Compound	Symmetry	System	Method	Remark	Defect formation enthalpy with the Fermi energy at midgap [eV]	Defect charge state q (E_F at midgap) [e]
zinc-blende AlAs	F-43m	Zr on Al's site, with the pure elements as reservoirs	rev-vdW-DF2 with HSE06 band edges	not checked against measurements	0.94	1
tetragonal BTO	-	Ru on the Ba site (Ru_Ba), with the pure elements as reservoirs	r2SCAN with HSE06 band edges	the perfect host is probably unstable at 0 K; not checked against measurements	6.89	2